Task: estimate the r2SCAN result for a (100)-oriented surface of orthorhombic AlAu5Ba10 (space group Fmm2, No. 42).
Answer: work function 2.6 eV

Task: estimate the r2SCAN+U result for monoclinic MnLiF3 (space group Cc, No. 9).
Answer: E_f -3.0 eV atom⁻¹

Task: estimate the r2SCAN+rVV10 result for orthorhombic ZnCd2HgSe4 (space group Pmn2_1, No. 31).
Answer: bulk modulus B 57 GPa

Q: What does r2SCAN, from the Fermi surface give for rhombohedral Sc3AsSe (space group R3m, No. 160)?
A: The average plasma frequency is 2.40 eV.

Q: What does r2SCAN+rVV10 give for tetragonal Ga2AuLiTe4 (space group P-4m2, No. 115)?
A: The E_f is -0.4 eV atom⁻¹.

Q: What does r2SCAN, quasi-harmonic to first order give for rhombohedral Ga2CuLi4 (space group R-3m, No. 166)?
A: The αV/3 at 300 K (r2SCAN) is 27.8 ppm/°C, the r2SCAN Grüneisen parameter γ at 300 K is 1.41 and the (∂P/∂T)_V at 300 K (r2SCAN) is 3.62 MPa/K.

Task: estimate the HSE06 result for rhombohedral Al2Be7SiB2O15 (space group R3m, No. 160).
Answer: calculated band gap 6.6 eV

Q: What does Boltzmann equation in the hybrid HSE06 give for orthorhombic Ni2SeO3F2 (space group Pnma, No. 62) (temperature: 300)?
A: The avg. phonon linewidth/frequency (300 K, BTE, HSE06) is 1.68 % and the fractional contribution of the wave-like channel to κph at T = 300 K (BTE, HSE06 force constants) is 6.74 %.